DFT results

## Ga4SbP3 (P-43m, no. 215)
PBE+D3 results
incompressibility: 69 GPa

## Ni3Zn2Ga (P4/mmm, no. 123)
MACE-MPA-0 (machine-learned potential) results
incompressibility: 145 GPa

## Ca3AsBr3 (Pm-3m, no. 221)
DFT (PBEsol) results
incompressibility: 38 GPa

## TaNb (Pm-3m, no. 221)
r2SCAN meta-GGA results
incompressibility: 189 GPa